First-principles data

Crystal  System  Theory  Remark  Result
free-standing (101) slab of polar orthorhombic (Pca21) Hf0.5Zr0.5O2 with 8 cation layers  polar axis c, Hf and Zr in alternate planes, in-plane lattice relaxed, with areas as cut, with 1 × (OH⁻ added on the positive face and H⁺ added on the negative face) per 37 Å² cell  HSE06 on r²SCAN+rVV10 geometries  not checked against measurements; rough, as the bare film leaves this phase  total-energy change per pair of compensating surface charges, relative to the bare film, with H2O consumed (negative if favored) 0.281 eV
the gas-phase dissociative ionization e⁻ + In(hmds) → In⁺ + hmds + 2 e⁻  hmds: bis(trimethylsilyl)amido  B2GP-PLYP-D3(BJ)//ωB97X-D3(BJ)  not checked against measurements  thermochemical threshold at 0 K 9.46 eV